Calculated properties

La4SiSbS2 (Imma, No. 74)
functional: r2SCAN
cell volume per atom: 29.2 Å³ per atom